Ti4RhAu3 in I4/mmm was studied in hybrid DFT (HSE06), where its volume per atom equals 16 Å³ per atom.
Within PET-OMAD-S (machine-learned potential), V5Ru in Cmmm (-0.75% (100) biaxial strain) is found to have a volume per atom of 13 Å³ per atom.
Within rVV10, ZrSn2S3Se3 in P3m1 (-1% (0001) biaxial strain) is found to have a volume per atom of 25 Å³ per atom.
Within hybrid DFT (HSE06), Mg2Cu3S4Te in R3m is found to have a volume per atom of 21 Å³ per atom.
Within DFT (r2SCAN), CaMgTl2BrCl5 in P1 (external pressure of 4 GPa) is found to have a volume per atom of 25 Å³ per atom.
MgGeP2O8 in C2/m (uniaxially strained by -1% along [001]) was studied in r²SCAN+D3(BJ), where its volume per atom equals 10 Å³ per atom.
Within hybrid DFT (HSE06), CaMo2O5 in P21/m (+3% biaxial strain in the (100) plane) (remark: doubtful: the cell isn't fully relaxed) is found to have a volume per atom of 13 Å³ per atom.
V5Fe in Cmmm was studied in DFT (r2SCAN), where its volume per atom equals 13 Å³ per atom.